Calculated properties

compound	symmetry	system	theory	remark	result	expt.
rhombohedral CoPdNi₃ (112̄0) surface	R3m	3.8 Å film	LDA	-	net moment 0.9 μB per atom	-
tetragonal MnPt₁₂In₃	P4/mmm	-	PBEsol+DMFT	-	largest lasting moment of a d shell in the paramagnet 3.908 μB; largest instantaneous moment of a d shell 4.017 μB	-
hexagonal In₄PN₃	P6₃mc	-	PBEsol	-	energy of formation 0.0 eV per atom	-
tetragonal WTiO₄ (110) surface	I4₁md	11.9 Å film	r²SCAN	-	mean distance to the nearest neighbour 1.893 Å; distance between the film's outermost nuclei 11.81 Å; shortest distance between two atoms 1.824 Å	-
hexagonal Ti₆AuAs₂ (101̄0) surface	P6̄2m	12.1 Å film	r²SCAN	-	mean distance to the nearest neighbour 2.615 Å; distance between the film's outermost nuclei 10.47 Å; shortest distance between two atoms 2.571 Å	-
tetragonal BaCa₂Mg (110) surface	P4mm	5.8 Å film	HSE06	-	work function 2.6 eV	-
SnZnSSe	P3m1	-	LDA	-	volume 24 Å³ per atom	-
monoclinic Zr₃Ir₂NiZn₂Ga	Cm	neutral Ga-on-Ir antisite defect, 27-atom cell, from the pure elements	vdW-DF-C09	doubtful: it includes the strain energy of another functional's geometry	defect formation energy 0.7 eV	-
cubic magnesium telluride	Fm3̄m	-	r²SCAN	-	lattice constant a 5.944 Å; density 4.804 g/cm³; mean distance to the nearest neighbour 2.972 Å; mean distance from Mg to its 6 nearest neighbours 2.972 Å	MgTe (wurtzite, P63mc): density 3.85 g/cm³
NbTi2Sn2S10	C2/m	-	MVS	-	density of states within about 0.4 eV of the Fermi level 0.252 states/eV per atom	-
Ta4NbIr5	P4/mmm	-	PET-OMat-S (machine-learned potential)	without LO-TO splitting	top optical phonon 202 cm⁻¹	-
tetragonal K₄GaBr₅	I4	neutral Br vacancy (5-fold site), 30-atom cell	DD-RSH-CAM	-	calculated widest gap near the Fermi level 2.984 eV; calculated gap between filled and empty levels 2.453 eV; net spin moment of the cell 1 μB; largest spin moment on one atom 0.350 μB	-
monoclinic Cu₂ZnSiS₂Se₂	C2	-	r2SCAN50	-	calculated widest gap near the Fermi level 4.864 eV; calculated gap between filled and empty levels 4.864 eV	-
orthorhombic GeGa₂O₄	Ama2	Sn on the Ga site, 1 in 12	r²SCAN	-	substitution energy 2.5 eV	-
Sc2PTe2	R-3m	sheet, 2 layers	vdW-DF-C09	-	density of states within about 0.2 eV of the Fermi level 0.510 states/eV per atom	-
Li3VS3Se	R3m	-	SCAN	-	calculated band gap 2.0 eV	-
monoclinic Nb₃ReSe₈	Cm	two-dimensional structure, 1 layer	r2SCAN+D3(BJ)	-	mean distance to the nearest neighbour 2.562 Å; height between the outermost atoms 3.365 Å; lattice constant a 3.399 Å; lattice constant b 11.78 Å	-
tetragonal yttrium dicarbide (001) surface	I4/mmm	9.2 Å film	LDA	-	work function 4.7 eV	-
orthorhombic TiIrSi	Pnma	Sn on the Ir site, 1 in 8	r²SCAN	-	lattice constant a 6.315 Å; lattice constant b 3.837 Å; lattice constant c 7.308 Å; mean distance from the doped site to its 4 nearest neighbours 2.598 Å; change in volume per atom 2.078 %	-
orthorhombic NbWRuCo₅	Pmm2	neutral W-on-Ru antisite defect, 32-atom cell, from the pure elements	PBEsol	-	defect formation energy 0.7 eV	-
trigonal InSnBi	P3m1	neutral Sn-on-Bi antisite defect, 27-atom cell, from the pure elements	PBEsol	-	defect formation energy -0.1 eV	-
Nb2V5Mo5	C2/m	neutral V vacancy (next to 6 Mo, 4 Nb and 4 V), 36-atom cell	r2SCAN+SOC	-	density of states within about 0.4 eV of the Fermi level 0.952 states/eV per atom	-
tetragonal Cd₅SSe₄	I4̄m2	-	PET-MAD-S 1.6 (machine-learned potential)	without LO-TO splitting	top optical phonon 258 cm⁻¹	-
Ag6Te2Se6BrCl	R3m	-	r²SCAN	-	hole mass (harmonic mean over directions) 0.780 m_e; energy of mixing from Ag3TeSe3Br and Ag3TeSe3Cl in the R3m structure -0.125 meV/atom	-